DFT results

Formula; Symmetry; Case; Method; Lowest ω_opt(Γ) (< 0 if imaginary) [cm⁻¹]
YBiO2I2; P4mm; (001) in-plane biaxial strain of +2%; r2SCAN+D3(BJ); 34.94
Na2CaPbBr6; R3; -; LC-ωPBE+SOC; 46.97
InGaBP3; P6_3mc; (0001) in-plane biaxial strain of -1%; r2SCAN meta-GGA; 42.32
NaIrTe2; P-3m1; -; DFT (PBEsol); 111.5